Calculated properties

FeRhAl2 [P4/mmm], (110) surface, 4.1 Å film / BEEF-vdW / vacuum work function: 4.71 eV
Fe2Ge2Yb [I4/mmm], (1 0 0)-oriented surface, film thickness 7.7 Å / r²SCAN (remark: doubtful) / vacuum work function: 3.99 eV
Rh2Cu2Zn3 [R-3m], (0001) surface, 12.0 Å film / r²SCAN / vacuum work function: 4.63 eV
Cu3NiPt [Imm2], (1 1 0)-oriented surface, film thickness 6.3 Å / PBEsol / vacuum work function: 5.23 eV
Sr6GeN2 [C2/m], (010) surface, 5.3 Å film / optB88-vdW / vacuum work function: 2.25 eV
Cu2GaNi3 [Cmmm], (1 0 0)-oriented surface, film thickness 7.3 Å / HSEsol+SOC / vacuum work function: 4.81 eV
L12 InPt3 [Pm-3m], (1 1 1)-oriented surface, film thickness 6.9 Å / HSE06 / vacuum work function: 5.00 eV
Mo11V, (001)-oriented film, ~13 Å slab cut parallel to the {110} planes of the cubic parent structure / SCAN+rVV10 / vacuum work function: 4.70 eV
GaMg2 [P-62m], (10-10)-oriented surface, film thickness 13.4 Å / HSE06 / vacuum work function: 3.88 eV
CoMgRuSi [F-43m], (1 1 0)-oriented surface, film thickness 10.3 Å / HISS / vacuum work function: 4.13 eV
Ti2Rh [Cmcm], (001) surface, 10.9 Å film / r²SCAN / vacuum work function: 4.38 eV
Hf3Te8Ti [R-3m], two-dimensional (2D) nanosheet, thickness 1 layer / rev-vdW-DF2 / vacuum work function: 5.01 eV
Mn2S6Ti [C2/m], two-dimensional (2D) nanosheet, 2 layers thick / rVV10 / vacuum work function: 5.92 eV
Ag2CSc2 [R-3m], (10-11)-oriented surface, film thickness 11.2 Å / PBEsol (remark: doubtful: the cells may differ in a second way, such as a distortion that only some of them made, so their differences needn't come from the stated change) / vacuum work function: 2.92 eV
Fe [Fm-3m], (111) surface, 9.8 Å film / r²SCAN (remark: doubtful) / vacuum work function: 4.79 eV; vs measured: Fe (bcc, Im-3m): work function 4.81 eV (single crystal, (111) face, photoemission)
FeAs, (001) film, about 9 Å thick, with Bi for the outermost As / r²SCAN (remark: doubtful) / vacuum work function: 4.33 eV
Pd3V2 [I4/mmm], (1 1 0)-oriented surface, film thickness 3.8 Å / r²SCAN+D3(BJ)-ATM / vacuum work function: 4.48 eV
corundum-type vanadium trioxide [R-3c], (11-20)-oriented surface, film thickness 7.2 Å / PBEsol (remark: doubtful: the cells may be in different spin or electronic states, so their differences needn't come from the stated change) / vacuum work function: 4.39 eV; vs measured: V2O3 (R-3c): work function 4.9 eV (average for clean surface)
Al4CoCu2, (100)-oriented film, thickness t ≈ 12 Å (ordered-cell indices) / optB88-vdW / vacuum work function: 4.32 eV
Pd5Pt [C2/m], (1 0 0)-oriented surface, film thickness 6.7 Å / r²SCAN+SOC / vacuum work function: 5.30 eV
Fe5Ni2PdPt2 [Pmmm], (1 1 0)-oriented surface, film thickness 4.3 Å / HSE06 / vacuum work function: 4.60 eV
Mg3Y3Pd2Au [P-62m], (10-10) surface, 19.3 Å film / r²SCAN / vacuum work function: 3.16 eV
Hf2TiNbN4 [I-4m2], (100) surface, 11.0 Å film / r²SCAN / vacuum work function: 2.48 eV
Pd2Au5Ag2 [C2/m], (001) surface, 8.1 Å film / r²SCAN / vacuum work function: 4.81 eV